Simulation summary

Calculations on the Si-terminated fluorite CoSi2(111) / CsCl-type IrAl(110) junction (listed from the bottom up, strained by up to 2.3%, each crystal's close-packed rows turned from the last one's by 9°) with PBEsol + spin-orbit coupling + Landauer transport (remark: the same calculation in r2SCAN missed its lab check on sharp joins of pure metals; an idealized interface) yield a specific resistance of 5.46 fΩ m², a mean electron reflection probability (incident from the lower CoSi2) of 84.1 %, a mean electron reflection probability (incident from the upper IrAl) of 58.2 % and a Landauer conductance per area of 0.1302 ×10¹⁵ S/m².

Calculations on Sn on Al's site in wurtzite AlN in P63mc (net spin 0 μB at charge +1 and 1 μB at charge 0) with HISS (remark: one charge is never the lowest (negative U); such values missed their lab check) yield a relaxation energy (charge +1, from the geometry of charge 0) of 1.34 eV, a Huang Rhys factor (charge +1, from the geometry of charge 0) of 31, an effective phonon energy (charge +1, along the +1/0 configuration coordinate) of 39 meV, a relaxation energy (charge 0, from the geometry of charge +1) of 1.04 eV, a Huang Rhys factor (charge 0, from the geometry of charge +1) of 24 and an effective phonon energy (charge 0, along the +1/0 configuration coordinate) of 39 meV.

With HSE06 hybrid DFT, we obtain for an oxygen vacancy defect next to nitrogen substituting for oxygen (Vac_O–N_O) in ZnO (charge +2, spin 1/2, about Cs symmetry, nucleus: O with 4 Zn at 1.89 to 2.01 Å, 3.24 Å from the atom with the most spin, mean of 2 alike) a principal ¹⁷O hyperfine value (smallest in size) of 1.50 MHz, a principal ¹⁷O hyperfine value (middle in size) of 1.69 MHz, a principal ¹⁷O hyperfine value (largest in size) of -5.78 MHz and a core-polarization part of the isotropic ¹⁷O hyperfine coupling of 1.81 MHz.

Calculations on an O atom (neighbours Ga at 1.82 Å (which has 4 O), Zn at 1.92 Å (4 O), In at 2.15 Å (4 O); 2.68 Å from the defect) at an O vacancy (charge +2; the missing O was bonded to 2 Ga and 1 Zn; nearest metals Zn at 2.6 Å, Ga at 3.0 Å, Zn at 3.1 Å, Ga at 3.1 Å and In at 3.1 Å) in amorphous phase of In-Ga-Zn-O with 1:1:4 cation stoichiometry with LAK ΔSCF on r²SCAN geometries (remark: not checked against measurements; a learned potential made the glass; includes a lasting rearrangement of the glass; without the cell's charged background, about 0.2 eV higher per unit of positive charge) yield a core-level O 1s binding-energy shift (relative to its element's mean in the defect-free film) of 0.23 eV.

Calculations on an O atom (bonded to 2 Si at 1.63 to 1.64 Å with an angle of 121°; 2.8 Å from the defect's centre; 2.1 Å into the amorphous SiO2 from the interface) at an O vacancy (charge 0; 2.5 Å into the amorphous SiO2 from the interface) in a stack of SiO2 on Si(110) with HSE06 hybrid DFT (remark: one small model of the interface) yield an intrinsic-atomic-orbital (IAO) charge of O (ground state) of -0.93 e.

With transition-state theory on r²SCAN+rVV10, we obtain for RuO4 adsorbed on a full inhibitor layer of ethanethiol (bound by EtSH → C2H5S* + ½ H2; 5.0 per nm²), less one molecule per cell, on bare TiN(100) (1.78 nm² cell) (remark: not checked against measurements; with estimated vibrations) a Arrhenius activation energy of molecular desorption (250 °C) of 6.75 eV, a log10 of the prefactor of molecular desorption in s⁻¹ (250 °C) of 17.8, a log10 of the rate constant of molecular desorption in s⁻¹ (150 °C) of -62.7, a log10 of the rate constant of molecular desorption in s⁻¹ (250 °C) of -47.3 and a log10 of the rate constant of molecular desorption in s⁻¹ (350 °C) of -36.9.

Calculations on the N_O defect in a-In-Ga-Zn-O with a cation ratio of In:Ga:Zn = 1:3:2 (O site, originally CN = 3 with r(O–Ga) = 1.82, 1.83 Å and r(O–Zn) = 1.99 Å) with r2SCAN meta-GGA (remark: a learned potential made the glass; not checked against measurements, and a related check on crystals missed; the RPA puts such levels lower in energy; one site in one model) yield a transition level below conduction band (+1/-1) of 1.01 eV.

With DFT-LDA, we obtain for GaN (wurtzite), Y content 8.33% of cation sites (zero stress, single Ga44Y4N48 SQS, monodomain state) (remark: not checked against measurements) an elastic constant C11 of 324 GPa, an elastic constant C12 of 139 GPa, an elastic constant C13 of 113 GPa, an elastic constant C33 of 334 GPa and an elastic constant C44 of 85 GPa.

With LAK on r²SCAN geometries, we obtain for a Zn atom (bonded to 4 O at 1.94 to 2.03 Å) in amorphous In-Ga-Zn oxide (In:Ga:Zn = 1:3:6) (defect-free, quenched sample 3) (remark: such values missed their lab check; a learned potential made the glass) a quadrupole coupling C_Q of ⁶⁷Zn of 14.5 MHz.

With LAK + Landauer transport, we obtain for asymmetric coincidence boundary in fcc Cu (Σ27, 35.4°, (1 -4 1)∥(-11 -4 5)) with an O interstitial (stability rank 3 (of 91 sites, from the most stable down) by ML interatomic potential, 1.23 solute atoms per nm² of area) (remark: the same calculation in r2SCAN missed its lab check on pure metals' clean boundaries) a specific resistance added to the clean boundary's of 0.155 fΩ m², a specific resistance of 0.326 fΩ m², a mean electron reflection probability of 26.9 % and a Landauer conductance per area of 0.8248 ×10¹⁵ S/m².

Calculations on 1T-PtS2 monolayer, free-standing, with adjacent upper-face and lower-face S vacancies at minimum separation and one Ni atom (landing site, 46 atoms in the sheet supercell) with HSE06+rVV10 on r²SCAN+rVV10 geometries yield a highest filled level relative to the vacuum (on the atom's side) of -6.17 eV and a lowest empty level relative to the vacuum (on the atom's side) of -4.93 eV.

With HSE06 on r²SCAN geometries, we obtain for hexagonal ZnO (P63mc) with Ca substituting for 6.25% of the Zn atoms (2.6×10²¹ cm⁻³) (neutral dopants on a regular lattice, r2SCAN cell of the dopant-free crystal, SOC off) (remark: not checked against measurements) a dopant scattering potential for electrons (rms matrix element times cell volume, between states 0.60 Å⁻¹ apart and 1.05 eV from the band edge) of 42 eV Å³.

With PBE0-D3(BJ), we obtain for the gas-phase reaction Hf(iBu)(OMe)3 → HfH(OMe)3 + Me2C=CH2 (remark: not checked against measurements) an activation enthalpy at 298 K (one step) of 130.6 kJ/mol and an activation entropy at 298 K and 1 bar (one step) of -7 J/(mol K).

With optB88-vdW//rev-vdW-DF2, we obtain for the reaction RuF* + H* → Ru* + HF* on Ru/Si-terminated CsCl-type RuSi(110) (remark: this method puts whole depositions too far uphill) a reaction energy (each species adsorbed separately) of 1.01 eV.

With r²SCAN+rVV10, we obtain for SiH4 on an isolated monolayer of WSe2 (adsorbed as the whole molecule, 0.66 per square nanometre) a net Bader charge on the adsorbate of -0.01 e and a vacuum level shift on adsorption of 0.00 eV.

With r2SCAN meta-GGA, we obtain for Ga/Ta co-substituted HfO2 (monoclinic, P21/c) with cation fractions of 12.5% and 12.5%, respectively (relaxed lattice parameters and positions (zero stress), one Hf24Ga4Ta4O64 SQS, no configurational averaging) (remark: not checked against measurements) a shortest edge of the pseudocubic cell of 5.071 Å, a middle edge of the pseudocubic cell of 5.093 Å and a longest edge of the pseudocubic cell of 5.303 Å.